Computed values

rhombohedral copper scandium oxide (temperature: 300) was studied in DFT-r2SCAN, where its phonon thermal conductivity κph in the direction where it is highest, from the Boltzmann equation with r2SCAN at 300 K equals 28.63 W/mK, its mean κ_lat at 300 K with no phonon–isotope scattering (r2SCAN phonon BTE) equals 22.67 W/mK, its r2SCAN BTE 4ph share of heat-carrying phonon scattering at T = 300 K equals 19 % and its cutoff MFP giving half of the total lattice thermal conductivity at 300 K by the BTE with the r2SCAN meta-GGA equals 69.5 nm.
lithium platinate [C2/m] (temperature: 300, grain: 20) was studied in DFT-r2SCAN, where its phonon thermal conductivity κph in the direction where it is highest, from the Boltzmann equation with r2SCAN at 300 K equals 4.63 W/mK, its mean κ_lat at 300 K with no phonon–isotope scattering (r2SCAN phonon BTE) equals 4.07 W/mK, its r2SCAN BTE 4ph share of heat-carrying phonon scattering at T = 300 K equals 22 % and its cutoff MFP giving half of the total lattice thermal conductivity at 300 K by the BTE with the r2SCAN meta-GGA equals 16.7 nm.
Within DFT-r2SCAN, Li2ZnMo2N4 [P-3m1] (temperature: 300) is found to have a phonon thermal conductivity κph in the direction where it is highest, from the Boltzmann equation with r2SCAN at 300 K of 21.01 W/mK, a mean κ_lat at 300 K with no phonon–isotope scattering (r2SCAN phonon BTE) of 16.25 W/mK, a r2SCAN BTE 4ph share of heat-carrying phonon scattering at T = 300 K of 10 %, a cutoff MFP giving half of the total lattice thermal conductivity at 300 K by the BTE with the r2SCAN meta-GGA of 16.0 nm, a κ_lat along the a axis at 300 K from the phonon Boltzmann equation in r2SCAN of 21.01 W/mK and a phonon thermal conductivity along b at 300 K from r²SCAN Boltzmann transport calculations of 21.01 W/mK.
Within DFT-r2SCAN, RbScS2 [R-3m] (temperature: 300) is found to have a phonon thermal conductivity κph in the direction where it is highest, from the Boltzmann equation with r2SCAN at 300 K of 5.09 W/mK, a mean κ_lat at 300 K with no phonon–isotope scattering (r2SCAN phonon BTE) of 4.65 W/mK, a r2SCAN BTE 4ph share of heat-carrying phonon scattering at T = 300 K of 8 % and a cutoff MFP giving half of the total lattice thermal conductivity at 300 K by the BTE with the r2SCAN meta-GGA of 16.2 nm.
Within DFT-r2SCAN, Na4LuO2F3 [R-3m] (temperature: 300) is found to have a phonon thermal conductivity κph in the direction where it is highest, from the Boltzmann equation with r2SCAN at 300 K of 9.76 W/mK, a r2SCAN phonon thermal conductivity κph in the direction of poorest heat conduction at 300 K of 1.79 W/mK, a κph anisotropy (most conductive over least conductive direction) at T = 300 K in r2SCAN of 5.4, a mean κ_lat at 300 K with no phonon–isotope scattering (r2SCAN phonon BTE) of 7.10 W/mK, a mean phonon Γ/ω at 300 K (r2SCAN BTE) of 2.5 % and a cutoff MFP giving half of the total lattice thermal conductivity at 300 K by the BTE with the r2SCAN meta-GGA of 13.2 nm.
Cs2VSbO6 [P2_1/m] (temperature: 300) was studied in DFT-r2SCAN, where its phonon thermal conductivity κph in the direction where it is highest, from the Boltzmann equation with r2SCAN at 300 K equals 2.16 W/mK, its r2SCAN BTE phonon thermal conductivity κph in the direction of poorest heat conduction at 300 K equals 0.46 W/mK, its anisotropy factor κ_lat(max)/κ_lat(min) at T = 300 K from the BTE with the r2SCAN meta-GGA equals 4.73, its mean κ_lat at 300 K with no phonon–isotope scattering (r2SCAN phonon BTE) equals 1.11 W/mK, its mean phonon Γ/ω at 300 K (r2SCAN BTE) equals 6.2 % and its coherence fraction κC/(κP + κC) at 300 K from r2SCAN BTE calculations equals 22 %.
Na2InO2F [P-3m1] (temperature: 300) was studied in DFT-r2SCAN, where its phonon thermal conductivity κph in the direction where it is highest, from the Boltzmann equation with r2SCAN at 300 K equals 11.25 W/mK, its r2SCAN phonon thermal conductivity κph in the direction of poorest heat conduction at 300 K equals 3.50 W/mK, its κph anisotropy (most conductive over least conductive direction) at T = 300 K in r2SCAN equals 3.2, its mean κ_lat at 300 K with no phonon–isotope scattering (r2SCAN phonon BTE) equals 8.67 W/mK, its mean phonon Γ/ω at 300 K (r2SCAN BTE) equals 2.5 % and its cutoff MFP giving half of the total lattice thermal conductivity at 300 K by the BTE with the r2SCAN meta-GGA equals 19.1 nm.
M'-dysprosium tantalate was studied in DFT-r2SCAN, where its phonon thermal conductivity κph in the direction where it is highest, from the Boltzmann equation with r2SCAN at 300 K equals 8.88 W/mK, its cutoff MFP giving half of the total lattice thermal conductivity at 300 K by the BTE with the r2SCAN meta-GGA equals 30.0 nm, its mean κ_lat at 300 K with no phonon–isotope scattering (r2SCAN phonon BTE) equals 7.08 W/mK and its r2SCAN BTE 4ph share of heat-carrying phonon scattering at T = 300 K equals 4 %.
LiTaO2 [R3m] (temperature: 300) was studied in DFT-r2SCAN, where its phonon thermal conductivity κph in the direction where it is highest, from the Boltzmann equation with r2SCAN at 300 K equals 37.01 W/mK, its r2SCAN BTE phonon thermal conductivity κph in the direction of poorest heat conduction at 300 K equals 7.85 W/mK, its anisotropy factor κ_lat(max)/κ_lat(min) at T = 300 K from the BTE with the r2SCAN meta-GGA equals 4.71, its mean κ_lat at 300 K with no phonon–isotope scattering (r2SCAN phonon BTE) equals 27.40 W/mK, its mean phonon Γ/ω at 300 K (r2SCAN BTE) equals 2.0 % and its coherence fraction κC/(κP + κC) at 300 K from r2SCAN BTE calculations equals 1 %.
NaLuSi [F-43m] (temperature: 300, grain: 50) was studied in DFT-r2SCAN, where its phonon thermal conductivity κph in the direction where it is highest, from the Boltzmann equation with r2SCAN at 300 K equals 13.28 W/mK, its r2SCAN BTE phonon thermal conductivity κph in the direction of poorest heat conduction at 300 K equals 13.28 W/mK, its anisotropy factor κ_lat(max)/κ_lat(min) at T = 300 K from the BTE with the r2SCAN meta-GGA equals 1.00, its mean κ_lat at 300 K with no phonon–isotope scattering (r2SCAN phonon BTE) equals 13.29 W/mK, its mean phonon Γ/ω at 300 K (r2SCAN BTE) equals 1.8 % and its coherence fraction κC/(κP + κC) at 300 K from r2SCAN BTE calculations equals 0.0 %.
CaCo2PtO6 [C2/m] (temperature: 300) was studied in DFT-r2SCAN, where its phonon thermal conductivity κph in the direction where it is highest, from the Boltzmann equation with r2SCAN at 300 K equals 32.05 W/mK, its r2SCAN phonon thermal conductivity κph in the direction of poorest heat conduction at 300 K equals 5.46 W/mK, its κph anisotropy (most conductive over least conductive direction) at T = 300 K in r2SCAN equals 5.9, its mean κ_lat at 300 K with no phonon–isotope scattering (r2SCAN phonon BTE) equals 21.20 W/mK, its mean phonon Γ/ω (r2SCAN, 300 K) equals 0.6 % and its r2SCAN BTE 4ph share of heat-carrying phonon scattering at T = 300 K equals 5 %.
CdNiF6 [P312] (temperature: 300) was studied in r²SCAN+U, where its phonon thermal conductivity κph in the direction where it is highest, from the Boltzmann equation with r2SCAN at 300 K equals 3.52 W/mK, its r2SCAN phonon thermal conductivity κph in the direction of poorest heat conduction at 300 K equals 1.85 W/mK, its κph anisotropy (most conductive over least conductive direction) at T = 300 K in r2SCAN equals 1.9, its mean κ_lat at 300 K with no phonon–isotope scattering (r2SCAN phonon BTE) equals 2.41 W/mK, its mean phonon Γ/ω at 300 K (r2SCAN BTE) equals 5.3 % and its coherence fraction κC/(κP + κC) at 300 K from r2SCAN BTE calculations equals 13 %.